[r²SCAN] FeSi4P4 (P1): large-polaron binding energy for holes = 16 meV, Fröhlich binding energy for electrons = 8 meV
[r²SCAN] chalcopyrite copper aluminum disulfide: large-polaron binding energy for holes = 39 meV, Fröhlich binding energy for electrons = 22 meV
[r²SCAN] Sb2AsS2 (C2/m): large-polaron binding energy for holes = 16 meV, Fröhlich binding energy for electrons = 14 meV
[r²SCAN] lithium aluminum molybdate (P-1): large-polaron binding energy for holes = 611 meV, Fröhlich binding energy for electrons = 521 meV
[r²SCAN] 1T-zirconium diselenide: large-polaron binding energy for holes = 43 meV, Fröhlich binding energy for electrons = 31 meV
[r²SCAN] zinc blende boron phosphide (F-43m): large-polaron binding energy for holes = 1 meV, Fröhlich binding energy for electrons = 1 meV
[r²SCAN] Y6MoO12 (R-3): large-polaron binding energy for holes = 346 meV, Fröhlich binding energy for electrons = 573 meV
[r²SCAN] MoLa6O12 (R-3): large-polaron binding energy for holes = 449 meV, Fröhlich binding energy for electrons = 648 meV
[r²SCAN] half-Heusler BiRhTi: large-polaron binding energy for holes = 10 meV, Fröhlich binding energy for electrons = 9 meV
[r²SCAN] strontium dialuminate (C2/c): large-polaron binding energy for holes = 470 meV, Fröhlich binding energy for electrons = 151 meV
[r²SCAN] CoAs2 (P21/c) (remark: By 300 K the gap moves by over half of itself, which is too much for a theory of second order): large-polaron binding energy for holes = 5 meV, Fröhlich binding energy for electrons = 7 meV
[r²SCAN] MgAl2GeN4 (I-42m): large-polaron binding energy for holes = 198 meV, Fröhlich binding energy for electrons = 71 meV
[r²SCAN] PdNa2C2 (P-3m1): large-polaron binding energy for holes = 46 meV, Fröhlich binding energy for electrons = 18 meV
[r²SCAN] magnesium iron hydride (Fm-3m): large-polaron binding energy for holes = 409 meV, Fröhlich binding energy for electrons = 127 meV
[r²SCAN] paratellurite (tellurium dioxide): large-polaron binding energy for holes = 220 meV, Fröhlich binding energy for electrons = 144 meV
[r²SCAN] InGeTe3 (P-31m): large-polaron binding energy for holes = 10 meV, Fröhlich binding energy for electrons = 8 meV